Calculated properties

r2SCAN+rVV10 run on TiBr4 on clean NiSi(010) (Pnma setting, b the shortest axis), coverage 0.89 per nm², reacted: split into TiBr3 (on Ni and Si) and Br (on Si), 1 Br-Ti bond opened (remark: not checked against measurements; the thin slab distorts; the surface is metastable, as it has a lower form; other products may be lower) finished: reactive adsorption energy E_ads vs. gas-phase adsorbate (more negative = stronger binding) = -2.61 eV
ωB97M-V//ωB97X-D3(BJ) run on dissociative ionization of gaseous FSO3H by electron impact to give SO2F + OH⁺ + 2 e⁻, parent molecule: fluorosulfonic acid (remark: not checked against measurements) finished: thermochemical threshold at 0 K = 16.88 eV
ωB97X-D3(BJ) run on the gas-phase reaction Hf(CH3O)3Cp + Si(OH)(NH2)3 → Hf(OSi(NH2)3)(CH3O)3 + CpH, second reactant: a molecular model of a silanol on nitride; surface modeled: silicon nitride finished: length of the reacting Hf–C bond in the first reactant = 2.51 Å, Hf–C Mayer bond order in the first reactant (reacting bond) = 1.56, Hirshfeld atomic charge on hafnium in reactant 1 = 0.73 e, bond distance d(H–O) (reactant 2, reacting bond) = 0.96 Å, H-O Mayer BO (reacting bond, reactant 2) = 0.94
RPBE ΔSCF on r2SCAN+rVV10 geometries run on clean (110) surface of RuAl, surface Ru atom (bonded to 6 Al and 4 Ru, and to Xe of the adsorbate; level with the adsorbate-free surface's top heavy atom) beside reacted XeF2 (split into Xe (on Ru), F (on Al) and F (on Al and Ru)), adsorption density 1.00 nm⁻² (remark: its lab check passed, but had no case like this; other products may be lower) finished: ΔBE(Ru 3d5/2) vs. the substrate peak = -0.08 eV
LAK on r2SCAN geometries run on amorphous In-Ga oxide (In:Ga = 3:1), O atom (bonded to 2 In and 1 Ga; to 3 In and 1 Ga without the defect; 3.43 Å from the defect) at interstitial H (charge -1; as H on metal; nearest metals In at 1.8 Å, In at 2.0 Å, Ga at 2.4 Å, In at 2.9 Å and In at 3.5 Å) (remark: such values missed their lab check; a learned potential made the glass; usually not the lowest form at this charge; includes a lasting rearrangement of the glass) finished: oxygen-17 quadrupolar coupling C_Q = 3.46 MHz
ωB97X-D3(BJ) run on gaseous GeMe2(OMe), name: methoxodimethylgermanium finished: shortest center-to-ligand Ge-C distance = 1.955 Å, maximum centre-to-ligand Ge–C distance = 1.967 Å, d(Ge–O) = 1.795 Å, angle subtended at Ge by two C atoms = 112 °, narrowest C–Ge–O angle = 103 °, maximum C-Ge-O angle = 108 °
ωB97M-V/SMD//B3LYP-D4 run on aqueous cleavage of the P-O bond of [PH(O)2-OPH(O)2]²⁻ by water, associative route in pure H₂O, 3 explicit waters in addition to the reactants (remark: this method missed its lab check; the change with temperature is unreliable; continuum solvation is poor at so high a charge) finished: Δ‡G at 80 °C (greatest increase from the reactants or any preceding local minimum) = 133.3 kJ mol⁻¹, log₁₀(k_TST/s⁻¹) per bond (pure H₂O, 80 °C) = -6.9, Δ‡G at 160 °C (greatest increase from the reactants or any preceding local minimum) = 145.9 kJ mol⁻¹, log₁₀(k_TST/s⁻¹) per bond (pure H₂O, 160 °C) = -4.6
HSE06 on r2SCAN geometries run on amorphous InGaZnO4, H atom (neighbours Ga at 1.63 Å (which has 4 O), In at 2.24 Å (5 O); nearest O at 2.49 and 2.52 Å) at an O vacancy holding one H (charge -1; as H on metal; the missing O was bonded to 2 Ga and 1 Zn; nearest metals In at 2.0 Å, In at 2.1 Å, In at 2.4 Å, Ga at 2.8 Å and Ga at 3.5 Å) (remark: such values missed their lab check, which had only other elements; a learned potential made the glass; it may ionize in a larger cell; metals trap two of the electrons, and in HSE06 such forms are almost never as stable as charge +1) finished: NQCC C_Q for ²H = 0.049 MHz, η (EFG) = 0.26
r2SCAN with HSE06 band edges run on alpha-quartz SiO2 (space group P3221), interstitial Zn, with the pure elements as reservoirs (remark: a lower state may be missing; an unsure finite-size correction; not checked against measurements) finished: energy of defect formation with the Fermi level at the gap centre = 2.59 eV, stable charge state q at midgap EF = 2 e
LAK on r2SCAN geometries run on amorphous In-Ga-Zn oxide (In:Ga:Zn = 1:4:1), O atom (of a hydroxyl; neighbours Ga at 1.85 Å (which has 4 O), In at 2.11 Å (5 O); H at 1.020 Å; 1.02 Å from the defect) at interstitial H (charge +1; as a hydroxyl; nearest metals In at 2.4 Å, Ga at 2.5 Å, Ga at 2.6 Å, Ga at 2.8 Å and Ga at 3.0 Å) (remark: such values missed their lab check; a learned potential made the glass) finished: oxygen-17 quadrupolar coupling C_Q = 5.43 MHz, η (EFG) = 0.63
B2GP-PLYP-D3(BJ)//ωB97X-D3(BJ) run on the gas-phase ion-pair formation e⁻ + Cr(acac)2 → Cr(acac)⁺ + acac⁻ + e⁻, acac: acetylacetonato (remark: not checked against measurements) finished: thermochemical threshold at 0 K = 8.30 eV
DLPNO-CCSD(T)/CBS//B3LYP-D4 plus ωB97M-V/SMD solvation with no outer waters run on [Hg(NH3)4]²⁺ + NH3 = [Hg(NH3)5]²⁺ (aqueous) (remark: the same calculation in ωB97M-V/SMD missed its lab check; the method's mean absolute error on like measurements is 9.5 log units) finished: log10 of the stability constant at 25 °C = -3.1
transition-state theory on optB88-vdW//r2SCAN+rVV10 run on AlN(0001) surface terminated by NH2 on three quarters of the top Al and by NH3 on the remaining quarter, reaction N-H* + MoOF4 → N-MoOF3* + HF, 1.00 nm² surface unit cell, gas-phase pressure of 10 Pa (remark: r2SCAN+rVV10 missed its lab check on sticking probabilities; an unconfirmed saddle; includes a surface proton's move; other bonds change too; the polar slab has an unscreened field; the saddle may be that of another motion; with estimated vibrations) finished: Arrhenius activation energy Ea with the adsorbed state as initial state, T = 250 °C = 0.75 eV, log10 of the first-order rate constant for reaction of the adsorbed species, in s⁻¹, at 250 °C = 7.4
ωB97M-V//ωB97X-D3(BJ) run on gaseous Hthd, name: 2,2,6,6-tetramethyl-3,5-heptanedione (enol) (remark: not checked against measurements; more diffuse functions might bind the anion more; the ion is at best metastable) finished: VDE of the anion = 0.18 eV
r2SCAN meta-GGA run on cobalt disilicide (space group Fm-3m), C1 (fluorite) structure, pulled along [100] with a hydrostatic tensile preload held at 2 GPa, other stresses relaxed, stress and strain net of the preload (remark: run without spin, though a magnetic state lies lower at the highest stress; past the first instability in r2SCAN) finished: true tensile stress at 15% strain = 15.0 GPa, true tensile stress at 17.5% strain = 16.8 GPa, true tensile stress at 20% strain = 19.0 GPa, true tensile stress at 22.5% strain = 21.8 GPa, true tensile stress at 25% strain = 24.5 GPa, true tensile stress at 27.5% strain = 27.0 GPa
PBEsol ΔSCF on r2SCAN geometries run on zinc-blende Si0.5Ge0.5 (space group F-43m), N substitutional on Si (NSi), an ordered alloy, charge -1, atom: Ge with 1 N at 1.95 Å and 3 Si at 2.39 to 2.47 Å, 1.9 Å from the defect (remark: such values missed their lab check; metastable, as the same atoms form a lower defect; one k-point can split like atoms by about 0.3 eV) finished: Ge 2p core-level binding energy shift from the defect-free crystal = 0.18 eV